Relaxed structures from a DFT study of N on O's site near the interface of SiO2 on the polar faces of GaN

They can include metastable forms and reference structures, such as a clean host or a free molecule. Learned potentials proposed many of the starting structures, and made any amorphous part.

A periodic cell (Ga79H6N76O72Si33, charge +1), relaxed in HSE06:
266
Lattice="11.4786 0 0 -0.4415 11.4701 0 0.483 -0.349 25.1699" pbc="T T T"
N 8.462 7.21 0.522
N 2.308 8.857 0.454
N 4.597 11.124 0.628
N 9.385 4.189 0.723
N 3.226 5.739 0.731
N 0.122 6.486 0.738
N 5.414 8.018 0.706
N 6.251 4.885 0.763
N 10.712 9.572 0.846
N 1.892 0.468 0.865
N 10.314 1.195 0.929
N 7.202 1.931 0.923
N 1.01 3.473 0.871
N 7.723 10.36 0.871
N 4.114 2.727 0.986
Ga 4.076 9.356 1.225
Ga 8.016 5.438 1.272
Ga 1.884 7.071 1.27
Ga 10.257 7.743 1.262
Ga 7.202 8.552 1.332
Ga 1.032 10.096 1.325
Ga 6.761 0.12 1.404
Ga 3.719 0.889 1.365
Ga 2.765 4.001 1.444
Ga 11.125 4.746 1.378
Ga 5 6.207 1.377
Ga 0.564 1.708 1.513
Ga 8.981 2.439 1.454
Ga 5.883 3.191 1.539
Ga 9.457 10.897 1.509
N 4.092 9.323 3.229
N 11.145 4.724 3.343
N 8.063 5.495 3.27
N 4.987 6.259 3.32
N 1.899 7.051 3.258
N 10.252 7.781 3.258
N 7.192 8.54 3.291
N 1.02 10.076 3.296
N 6.756 0.127 3.371
N 3.675 0.894 3.35
N 0.58 1.68 3.44
N 8.956 2.439 3.413
N 2.764 3.981 3.383
N 9.42 10.852 3.439
N 5.873 3.192 3.457
Ga 3.216 5.776 3.944
Ga 0.122 6.526 3.902
Ga 8.508 7.262 3.934
Ga 5.413 8.053 3.917
Ga 2.349 8.82 3.928
Ga 1.908 0.382 3.975
Ga 10.289 1.173 4.042
Ga 7.198 1.906 4.027
Ga 4.084 2.684 4.001
Ga 0.999 3.473 4.009
Ga 9.374 4.238 3.979
Ga 6.316 5.002 3.978
Ga 10.742 9.545 3.954
Ga 7.64 10.317 3.978
Ga 4.544 11.082 3.959
N 1.888 0.386 5.942
N 9.368 4.228 5.945
N 6.304 5.005 5.928
N 3.227 5.764 5.894
N 0.127 6.519 5.881
N 8.506 7.271 5.902
N 5.423 8.05 5.894
N 2.35 8.829 5.894
N 10.744 9.559 5.92
N 7.644 10.323 5.947
N 4.545 11.09 5.928
N 10.289 1.158 6.006
N 7.19 1.92 5.977
N 4.08 2.696 5.955
N 0.995 3.451 5.952
Ga 3.654 0.897 6.542
Ga 5.859 3.222 6.546
Ga 2.754 3.997 6.545
Ga 11.148 4.732 6.526
Ga 1.906 7.038 6.494
Ga 10.269 7.784 6.524
Ga 6.754 0.127 6.558
Ga 0.588 1.668 6.594
Ga 8.954 2.438 6.583
Ga 8.05 5.506 6.585
Ga 4.982 6.272 6.558
Ga 7.185 8.539 6.552
Ga 4.111 9.309 6.56
Ga 1.019 10.077 6.568
Ga 9.419 10.82 6.564
N 1.928 7.044 8.426
N 6.761 0.135 8.518
N 3.644 0.906 8.495
N 5.846 3.231 8.495
N 2.719 4.011 8.489
N 11.138 4.711 8.474
N 4.986 6.27 8.527
N 10.26 7.787 8.482
N 7.192 8.546 8.52
N 4.125 9.311 8.542
N 0.587 1.656 8.599
N 8.957 2.414 8.562
N 8.029 5.501 8.552
N 1.02 10.086 8.551
N 9.441 10.807 8.557
Ga 4.051 2.731 9.047
Ga 0.162 6.516 8.985
Ga 10.283 1.129 9.103
Ga 7.145 1.943 9.118
Ga 9.375 4.234 9.129
Ga 2.338 8.788 9.13
Ga 7.648 10.324 9.133
Ga 4.539 11.129 9.098
Ga 1.931 0.38 9.216
Ga 0.984 3.481 9.169
Ga 6.259 4.986 9.229
Ga 3.215 5.775 9.163
Ga 8.508 7.28 9.178
Ga 5.455 8.02 9.186
Ga 10.766 9.511 9.188
N 0.226 6.518 10.848
N 3.966 2.771 10.932
N 7.068 1.972 11.054
N 9.339 4.269 11.065
N 3.225 5.785 11.089
N 2.373 8.807 11.085
N 7.692 10.357 11.079
N 4.524 11.154 11.075
N 10.173 1.271 11.203
N 0.91 3.484 11.191
N 6.203 4.97 11.246
N 8.501 7.3 11.153
N 5.47 8.054 11.211
N 10.814 9.443 11.233
N 1.957 0.403 11.261
Ga 4.126 9.35 11.455
Ga 11.095 4.865 11.601
Ga 6.77 0.175 11.664
Ga 3.771 1.057 11.725
Ga 0.592 1.67 11.68
Ga 8.777 2.56 11.692
Ga 5.684 3.145 11.718
Ga 10.346 7.565 11.66
Ga 9.454 10.675 11.677
Ga 2.733 4.034 11.78
Ga 7.991 5.504 11.757
Ga 1.888 7.008 11.771
Ga 7.23 8.603 11.868
Ga 1.113 10.034 11.911
Ga 4.901 6.281 11.955
N 10.656 0.67 12.653
O 10.613 6.094 13.038
O 4.862 2.061 13.19
H 2.726 3.933 13.307
H 1.651 6.953 13.282
O 6.133 11.272 13.385
O 8.637 2.212 13.465
O 8.168 5.379 13.542
O 7.453 8.98 13.642
O 1.442 9.829 13.674
O 4.782 6.415 13.773
Si 9.615 1.132 14.099
Si 9.586 5.636 14.231
Si 7.056 10.386 14.348
O 8.477 11.221 14.575
Si 4.945 2.435 14.799
O 6.038 3.65 14.854
O 10.146 4.301 14.915
O 3.12 8.078 14.895
Si 2.368 9.508 14.951
O 3.554 10.627 14.963
Si 3.914 6.685 15.112
O 10.584 1.735 15.229
O 3.498 2.916 15.322
O 2.816 5.485 15.294
O 9.611 6.866 15.272
O 0.979 3.503 15.625
O 5.422 1.202 15.711
O 6.129 10.276 15.678
Si 10.891 3.221 15.848
Si 2.482 4.03 15.914
O 7.375 5.838 16.019
Si 4.745 11.085 15.969
Si 6.766 4.318 16.145
O 1.52 9.582 16.305
Si 8.508 6.953 16.441
O 4.777 6.788 16.52
O 7.888 3.287 16.665
O 8.169 8.525 16.666
O 10.49 9.848 16.847
O 5.611 4.444 17.274
O 10.337 3.279 17.379
O 2.578 4.126 17.496
Si 0.48 9.58 17.515
Si 9.019 9.64 17.499
O 4.263 10.802 17.48
O 8.116 10.969 17.669
Si 5.263 5.932 17.838
O 9.115 6.474 17.855
Si 8.816 3.182 17.999
O 0.529 8.151 18.295
O 0.88 10.783 18.536
O 6.602 6.408 18.667
O 8.565 1.812 18.79
Si 2.737 4.857 18.911
O 4.051 5.811 18.89
Si 4.888 -0.196 19.022
Si 8.015 0.31 18.982
O 8.383 4.35 19.041
Si 8.138 5.955 19.044
O 9.383 9.2 19.015
O 6.429 0.255 19.147
O 1.452 5.788 19.221
O 3.998 1.134 19.279
Si 0.985 7.291 19.596
O 2.921 3.634 19.928
O 4.035 10.025 19.995
Si 1.196 -0.151 20.068
O 2.263 8.037 20.237
O 1.651 1.388 20.276
Si 3.133 2.081 20.28
O 8.165 11.091 20.327
O 8.6 6.596 20.441
Si 9.434 10.101 20.368
O 10.706 11.08 20.514
O 11.22 7.143 20.645
Si 2.877 9.361 20.935
O 1.699 10.458 21.045
Si 9.755 7.355 21.29
O 9.446 8.937 21.472
O 3.959 2.181 21.663
O 5.349 0.043 22.359
O 3.247 8.914 22.459
Si 4.827 1.483 22.813
O 9.642 6.753 22.814
O 5.726 8.965 23.438
O 4.937 4.497 23.513
O 1.138 7.646 23.536
O 6.035 2.25 23.582
O 9.79 2.236 23.641
O 11.061 4.604 23.566
O 2.339 5.04 23.579
O 8.371 4.421 23.665
O 6.973 6.567 23.67
O 7.794 -0.247 23.839
O 1.121 1.179 23.76
O 4.273 6.922 23.828
Si 2.31 8.696 23.784
Ga 5.608 10.706 23.796
Ga 0.777 5.897 23.941
Si 8.528 7.048 23.947
O 8.319 8.635 23.857
O 1.679 10.2 23.887
O 9.912 10.649 23.859
O 3.698 1.052 23.965
Ga 6.609 4.006 23.974
Ga 10.856 0.891 24.118
Si 9.799 3.773 24.066
Si 3.785 5.389 24.102
Si 5.739 7.561 24.105
Si 2.322 0.279 24.274
Si 8.448 10.166 24.271
H 1.5 3.067 25.02
H 11.137 9.348 25.001
H 7.659 1.547 25.068
H 4.68 2.392 25.141

A periodic cell (Ga79H6N76O72Si33, charge +1), relaxed in HSE06:
266
Lattice="11.4786 0 0 -0.4415 11.4701 0 0.483 -0.349 25.1699" pbc="T T T"
N 8.45 7.212 0.525
N 2.295 8.861 0.452
N 4.583 11.125 0.633
N 9.371 4.191 0.723
N 3.21 5.74 0.732
N 0.108 6.489 0.737
N 5.401 8.017 0.708
N 6.236 4.885 0.762
N 10.7 9.576 0.844
N 1.88 0.472 0.858
N 10.3 1.197 0.928
N 7.186 1.932 0.922
N 0.994 3.476 0.872
N 7.709 10.359 0.871
N 4.096 2.727 0.985
Ga 4.061 9.356 1.227
Ga 8.002 5.44 1.273
Ga 1.87 7.074 1.272
Ga 10.244 7.747 1.263
Ga 7.188 8.553 1.336
Ga 1.019 10.101 1.325
Ga 6.748 0.121 1.407
Ga 3.702 0.89 1.371
Ga 2.748 4.003 1.447
Ga 11.11 4.749 1.38
Ga 4.985 6.207 1.377
Ga 0.551 1.709 1.513
Ga 8.966 2.44 1.453
Ga 5.866 3.191 1.536
Ga 9.443 10.899 1.51
N 4.07 9.326 3.231
N 11.128 4.728 3.346
N 8.044 5.498 3.27
N 4.966 6.262 3.319
N 1.88 7.057 3.26
N 10.235 7.786 3.257
N 7.173 8.544 3.294
N 1.001 10.083 3.297
N 6.736 0.13 3.373
N 3.651 0.896 3.355
N 0.562 1.683 3.439
N 8.938 2.442 3.409
N 2.743 3.984 3.385
N 9.401 10.856 3.438
N 5.852 3.194 3.454
Ga 3.195 5.779 3.945
Ga 0.102 6.531 3.905
Ga 8.491 7.265 3.934
Ga 5.392 8.056 3.916
Ga 2.326 8.827 3.933
Ga 1.884 0.385 3.987
Ga 10.271 1.177 4.043
Ga 7.18 1.912 4.026
Ga 4.064 2.687 4.003
Ga 0.979 3.473 4.015
Ga 9.355 4.24 3.979
Ga 6.296 5.005 3.975
Ga 10.722 9.55 3.956
Ga 7.622 10.322 3.981
Ga 4.522 11.086 3.961
N 9.347 4.231 5.942
N 6.279 5.01 5.925
N 3.203 5.769 5.895
N 0.104 6.528 5.884
N 8.487 7.276 5.901
N 5.395 8.057 5.893
N 2.32 8.838 5.903
N 10.719 9.565 5.92
N 7.623 10.331 5.949
N 4.516 11.096 5.929
N 1.856 0.39 5.957
N 10.266 1.164 6
N 7.17 1.929 5.974
N 4.056 2.698 5.957
N 0.972 3.451 5.96
Ga 6.726 0.137 6.55
Ga 3.623 0.902 6.548
Ga 5.835 3.227 6.543
Ga 2.732 4.001 6.546
Ga 11.126 4.737 6.522
Ga 1.884 7.044 6.496
Ga 10.248 7.796 6.532
Ga 7.161 8.543 6.542
Ga 0.551 1.671 6.621
Ga 8.937 2.439 6.59
Ga 8.027 5.508 6.576
Ga 4.959 6.277 6.557
Ga 4.083 9.316 6.562
Ga 0.984 10.081 6.588
Ga 9.402 10.832 6.572
N 1.908 7.05 8.428
N 6.725 0.15 8.505
N 3.607 0.91 8.505
N 5.817 3.239 8.493
N 2.7 4.019 8.49
N 11.116 4.721 8.467
N 8.002 5.503 8.54
N 4.963 6.277 8.528
N 10.238 7.801 8.494
N 7.163 8.545 8.505
N 4.091 9.32 8.549
N 0.539 1.66 8.632
N 8.936 2.42 8.56
N 0.969 10.087 8.581
N 9.42 10.817 8.553
Ga 0.14 6.523 8.98
Ga 7.127 1.957 9.106
Ga 4.025 2.735 9.051
Ga 9.353 4.241 9.114
Ga 2.298 8.795 9.137
Ga 7.628 10.336 9.092
Ga 4.51 11.139 9.097
Ga 1.891 0.383 9.226
Ga 10.225 1.116 9.203
Ga 0.963 3.492 9.163
Ga 6.236 4.991 9.224
Ga 3.193 5.783 9.167
Ga 8.484 7.28 9.157
Ga 5.426 8.031 9.17
Ga 10.705 9.529 9.251
N 0.224 6.508 10.84
N 3.951 2.771 10.937
N 7.065 1.988 11.043
N 9.325 4.306 11.046
N 7.643 10.36 10.994
N 3.22 5.801 11.096
N 8.475 7.299 11.134
N 2.329 8.819 11.092
N 4.496 11.164 11.083
N 10.207 1.376 11.245
N 0.927 3.515 11.19
N 6.185 4.972 11.245
N 5.434 8.068 11.223
N 1.918 0.404 11.294
N 10.745 9.402 11.319
Ga 4.079 9.364 11.449
Ga 6.763 0.179 11.6
Ga 0.562 1.697 11.615
Ga 11.088 4.862 11.588
Ga 3.74 1.063 11.735
Ga 8.769 2.603 11.685
Ga 5.673 3.14 11.713
Ga 7.971 5.513 11.75
Ga 10.335 7.528 11.659
Ga 2.731 4.048 11.786
Ga 1.869 7.013 11.774
Ga 7.2 8.618 11.758
Ga 1.051 10.032 11.942
Ga 4.892 6.285 11.959
Ga 9.26 10.376 12.039
N 10.432 0.572 12.562
O 10.611 6.097 13.031
O 4.867 2.055 13.192
O 6.673 -0.134 13.348
H 2.758 3.944 13.313
H 1.652 6.953 13.289
O 7.929 9.322 13.413
O 8.664 2.346 13.476
O 8.159 5.43 13.538
O 1.471 9.825 13.689
O 4.861 6.491 13.777
Si 9.637 1.23 14.055
Si 9.579 5.671 14.228
Si 7.188 10.528 14.327
O 8.929 -0.048 14.757
Si 4.981 2.406 14.803
O 6.065 3.629 14.869
O 3.131 8.061 14.933
O 10.148 4.368 14.958
Si 2.388 9.496 14.967
O 3.597 10.593 14.97
O 10.721 1.825 15.084
Si 3.983 6.7 15.122
O 2.93 5.465 15.271
O 9.604 6.92 15.25
O 3.537 2.874 15.354
O 1.026 3.592 15.61
O 6.189 10.2 15.562
O 5.492 1.155 15.679
Si 10.947 3.268 15.815
Si 2.549 4.035 15.91
Si 4.821 11.036 15.939
O 7.43 5.805 16.036
Si 6.802 4.29 16.159
O 1.534 9.59 16.316
O 4.847 6.799 16.529
Si 8.54 6.944 16.457
O 7.915 3.248 16.677
O 8.167 8.507 16.698
O 10.49 9.831 16.853
O 10.384 3.235 17.345
O 5.646 4.437 17.284
O 2.631 4.15 17.49
Si 0.484 9.571 17.52
Si 9.024 9.626 17.521
O 4.401 10.761 17.469
O 8.097 10.938 17.697
Si 5.315 5.929 17.847
O 9.177 6.465 17.857
Si 8.873 3.153 17.989
O 0.543 8.142 18.298
O 0.879 10.778 18.536
O 6.664 6.388 18.67
O 8.632 1.791 18.798
Si 2.784 4.866 18.912
O 4.1 5.821 18.897
Si 4.935 -0.204 19.014
Si 8.042 0.306 19.012
O 8.455 4.332 19.028
Si 8.201 5.934 19.045
O 9.412 9.197 19.033
O 6.457 0.294 19.197
O 4.005 1.109 19.231
O 1.497 5.792 19.228
Si 1.015 7.29 19.602
O 2.966 3.628 19.909
O 4.069 10.021 19.987
Si 1.216 -0.146 20.065
O 1.67 1.396 20.249
Si 3.161 2.069 20.246
O 2.288 8.052 20.23
O 8.649 6.576 20.444
Si 9.465 10.095 20.389
O 8.193 11.081 20.352
O 10.733 11.078 20.534
O 11.257 7.133 20.66
Si 2.906 9.37 20.934
O 1.738 10.479 21.037
Si 9.79 7.344 21.304
O 9.482 8.925 21.485
O 3.99 2.158 21.625
O 5.34 0.027 22.368
O 3.251 8.917 22.462
Si 4.828 1.474 22.805
O 9.652 6.749 22.829
O 5.724 8.962 23.441
O 4.923 4.488 23.517
O 1.135 7.647 23.531
O 6.033 2.245 23.573
O 9.775 2.236 23.642
O 11.055 4.599 23.569
O 2.328 5.042 23.577
O 8.361 4.423 23.663
O 6.969 6.568 23.67
O 7.783 -0.246 23.842
O 1.107 1.181 23.755
O 4.269 6.918 23.827
Si 2.303 8.7 23.781
Ga 5.599 10.701 23.808
O 3.681 1.066 23.947
Ga 0.767 5.898 23.942
Si 8.524 7.049 23.95
O 8.316 8.635 23.852
O 1.672 10.205 23.878
O 9.901 10.65 23.859
Ga 6.599 4.002 23.972
Ga 10.843 0.893 24.118
Si 9.788 3.773 24.067
Si 3.774 5.387 24.104
Si 5.732 7.559 24.107
Si 2.312 0.285 24.266
Si 8.437 10.166 24.272
H 1.484 3.072 25.02
H 11.123 9.352 25
H 7.643 1.545 25.067
H 4.652 2.391 25.14

A periodic cell (Ga79H6N76O72Si33, net moment 1 μB), relaxed in HSE06:
266
Lattice="11.4786 0 0 -0.4415 11.4701 0 0.483 -0.349 25.1699" pbc="T T T"
N 2.306 8.861 0.441
N 8.46 7.217 0.508
N 4.594 11.127 0.613
N 9.383 4.196 0.703
N 6.249 4.891 0.747
N 3.225 5.744 0.718
N 0.121 6.492 0.722
N 5.412 8.023 0.693
N 10.711 9.576 0.828
N 1.892 0.472 0.851
N 10.313 1.201 0.91
N 7.198 1.937 0.904
N 1.011 3.479 0.853
N 7.72 10.365 0.854
N 4.112 2.731 0.969
Ga 4.074 9.36 1.222
Ga 8.014 5.445 1.264
Ga 1.883 7.074 1.266
Ga 10.256 7.747 1.255
Ga 7.199 8.558 1.326
Ga 1.031 10.1 1.317
Ga 6.758 0.126 1.392
Ga 3.719 0.894 1.358
Ga 8.978 2.445 1.439
Ga 2.765 4.005 1.436
Ga 11.124 4.75 1.365
Ga 4.999 6.213 1.372
Ga 0.564 1.714 1.5
Ga 5.88 3.197 1.527
Ga 9.456 10.901 1.494
N 1.9 7.054 3.248
N 10.252 7.782 3.243
N 4.093 9.325 3.22
N 6.753 0.128 3.349
N 3.679 0.897 3.334
N 11.147 4.73 3.32
N 8.06 5.503 3.254
N 4.987 6.263 3.311
N 7.191 8.543 3.278
N 1.023 10.077 3.278
N 0.584 1.684 3.418
N 8.953 2.446 3.39
N 5.869 3.199 3.439
N 2.767 3.985 3.368
N 9.419 10.853 3.416
Ga 3.217 5.777 3.945
Ga 0.121 6.529 3.9
Ga 8.508 7.267 3.933
Ga 5.415 8.056 3.919
Ga 2.35 8.822 3.927
Ga 10.743 9.547 3.943
Ga 1.911 0.383 3.963
Ga 10.289 1.177 4.022
Ga 7.193 1.908 4.01
Ga 4.085 2.687 4
Ga 1 3.48 3.995
Ga 9.375 4.247 3.963
Ga 6.317 5.005 3.977
Ga 7.638 10.321 3.968
Ga 4.545 11.085 3.959
N 1.897 0.382 5.914
N 7.179 1.917 5.945
N 4.08 2.696 5.948
N 0.999 3.462 5.925
N 9.373 4.244 5.913
N 6.307 5.004 5.923
N 3.231 5.764 5.89
N 0.129 6.522 5.872
N 8.507 7.276 5.895
N 5.428 8.05 5.891
N 2.354 8.828 5.887
N 10.75 9.556 5.895
N 7.639 10.323 5.923
N 4.549 11.089 5.92
N 10.289 1.164 5.967
Ga 3.654 0.894 6.546
Ga 8.945 2.451 6.539
Ga 5.861 3.218 6.549
Ga 11.15 4.731 6.526
Ga 1.908 7.038 6.497
Ga 10.273 7.789 6.529
Ga 9.419 10.82 6.541
Ga 6.76 0.128 6.56
Ga 0.596 1.672 6.563
Ga 2.752 3.995 6.55
Ga 8.056 5.509 6.587
Ga 4.986 6.272 6.565
Ga 7.191 8.546 6.562
Ga 4.115 9.31 6.566
Ga 1.019 10.08 6.565
N 1.931 7.04 8.425
N 6.771 0.133 8.515
N 3.65 0.897 8.494
N 0.609 1.661 8.519
N 8.931 2.445 8.469
N 5.85 3.226 8.495
N 2.72 4.005 8.489
N 11.145 4.707 8.468
N 4.993 6.267 8.528
N 10.266 7.788 8.48
N 7.202 8.551 8.526
N 4.133 9.308 8.541
N 1.022 10.086 8.537
N 9.441 10.805 8.491
N 8.035 5.503 8.551
Ga 10.279 1.162 9.021
Ga 4.054 2.724 9.049
Ga 0.162 6.511 8.991
Ga 7.168 1.943 9.12
Ga 9.377 4.217 9.124
Ga 2.337 8.79 9.129
Ga 4.552 11.128 9.108
Ga 1.914 0.39 9.216
Ga 0.979 3.451 9.184
Ga 6.267 4.98 9.234
Ga 3.217 5.767 9.167
Ga 8.515 7.279 9.19
Ga 5.468 8.019 9.196
Ga 10.755 9.533 9.191
Ga 7.679 10.334 9.156
N 10.23 1.188 10.909
N 3.991 2.756 10.932
N 0.225 6.508 10.856
N 7.123 1.954 11.067
N 9.357 4.208 11.062
N 3.23 5.762 11.089
N 2.382 8.793 11.079
N 7.746 10.361 11.1
N 4.543 11.145 11.089
N 1.947 0.397 11.249
N 0.902 3.424 11.2
N 6.217 4.954 11.249
N 8.511 7.269 11.168
N 5.491 8.046 11.218
N 10.803 9.467 11.216
Ga 4.136 9.336 11.45
Ga 11.107 4.835 11.599
Ga 10.354 7.587 11.649
Ga 6.806 0.154 11.677
Ga 3.752 1.04 11.704
Ga 0.459 1.569 11.738
Ga 8.915 2.42 11.65
Ga 5.718 3.116 11.714
Ga 9.546 10.878 11.675
Ga 2.718 3.994 11.774
Ga 8.02 5.45 11.762
Ga 1.896 6.994 11.766
Ga 7.275 8.621 11.877
Ga 1.103 10.031 11.887
Ga 4.911 6.266 11.952
O 10.626 6.047 13.05
N 10.944 0.429 13.128
O 4.873 2.068 13.198
H 2.73 3.933 13.304
H 1.666 6.941 13.278
O 6.637 -0.147 13.42
O 8.899 2.045 13.431
O 8.184 5.315 13.553
O 7.416 8.976 13.667
O 1.435 9.79 13.653
O 4.759 6.396 13.776
Si 9.598 5.6 14.241
Si 9.746 0.999 14.299
Si 7.052 10.381 14.392
Si 4.937 2.435 14.802
O 8.45 11.174 14.779
O 6.039 3.641 14.888
O 3.112 8.078 14.91
Si 2.347 9.5 14.937
O 10.138 4.29 14.991
O 3.514 10.637 14.963
Si 3.892 6.675 15.109
O 3.487 2.921 15.325
O 2.784 5.484 15.306
O 9.594 6.852 15.267
O 10.497 1.723 15.528
O 5.396 1.199 15.724
O 0.957 3.491 15.708
O 6.07 10.245 15.686
Si 2.469 4.025 15.928
Si 10.864 3.242 15.973
O 7.345 5.854 16.024
Si 4.71 11.083 15.967
Si 6.757 4.327 16.17
O 1.492 9.58 16.292
Si 8.494 6.953 16.434
O 4.746 6.782 16.525
O 7.888 3.319 16.716
O 8.164 8.528 16.669
O 10.471 9.877 16.858
O 5.607 4.456 17.306
O 10.326 3.397 17.509
O 2.614 4.128 17.51
Si 0.464 9.594 17.507
Si 8.995 9.659 17.496
O 4.229 10.812 17.485
O 8.086 10.981 17.69
Si 5.243 5.948 17.847
O 9.085 6.465 17.858
Si 8.792 3.226 18.066
O 0.506 8.166 18.291
O 0.882 10.793 18.531
O 6.573 6.452 18.675
O 8.547 1.834 18.828
Si 2.732 4.87 18.919
O 4.042 5.829 18.915
Si 4.866 -0.178 19.017
Si 7.993 0.329 18.998
O 9.359 9.213 19.014
O 8.313 4.378 19.109
Si 8.102 5.987 19.057
O 6.406 0.273 19.156
O 1.44 5.801 19.205
O 3.98 1.157 19.272
Si 0.97 7.301 19.585
O 2.895 3.655 19.95
O 4.01 10.047 19.996
Si 1.182 -0.138 20.059
O 2.246 8.049 20.229
O 1.64 1.399 20.277
Si 3.119 2.098 20.281
O 8.143 11.101 20.341
O 8.573 6.648 20.443
Si 9.419 10.119 20.362
O 10.686 11.109 20.489
O 11.207 7.145 20.635
Si 2.856 9.372 20.93
O 1.67 10.463 21.045
Si 9.748 7.378 21.285
O 9.463 8.963 21.473
O 3.955 2.188 21.657
O 5.352 0.049 22.347
O 3.238 8.923 22.45
Si 4.827 1.486 22.802
O 9.639 6.765 22.806
O 5.721 8.968 23.422
O 4.935 4.504 23.497
O 11.057 4.614 23.545
O 1.136 7.65 23.52
O 9.796 2.244 23.618
O 6.033 2.257 23.567
O 8.368 4.422 23.642
O 2.338 5.046 23.566
O 1.122 1.18 23.742
O 6.971 6.573 23.659
O 7.789 -0.242 23.822
O 4.271 6.928 23.814
O 8.312 8.643 23.839
Si 2.306 8.7 23.779
Ga 5.603 10.709 23.788
O 9.908 10.657 23.842
O 3.697 1.049 23.949
Ga 0.776 5.902 23.932
Si 8.524 7.058 23.939
O 1.671 10.203 23.876
Si 9.797 3.78 24.049
Ga 6.607 4.014 23.964
Ga 10.856 0.898 24.106
Si 3.784 5.394 24.092
Si 5.735 7.567 24.095
Si 2.32 0.281 24.263
Si 8.444 10.174 24.257
H 7.653 1.552 25.05
H 1.504 3.075 25.002
H 11.138 9.348 24.984
H 4.675 2.397 25.125
